According to ωB97M-V//r2SCAN+rVV10, the etch step (*O)2SiF2 + HF(g) + H2O(g) → (*O)SiF3 + *OH + H2O(g) (HF breaking the Si-O back bond, with H2O as the proton's relay; once the site has reacted with 1 HF) on alpha-cristobalite SiO$_{2}$ (101) surface bearing 4.9 F per square nanometre (periodic surface cell, 1.63 nm² in area) (remark: not checked against measurements; a better way to the gas may need less) has a desorption energy of the volatile product of 0.48 eV.
According to r2SCAN+rVV10, the etch step (*Si)SiCl3 + *Si-Cl → *Si-*Si + SiCl4(g) (SiCl4 leaving, with a neighbour's Cl; once the site has reacted with 2 Cl2) on Si(100)-(2×1) slab fully Cl-capped at the dimers, one Cl per dimer atom (periodic surface cell, 1.18 nm² in area) (remark: this method missed its lab check on desorption; a better way to the gas may need less; includes the strain of a crowded layer) has a desorption energy of the volatile product of 0.12 eV.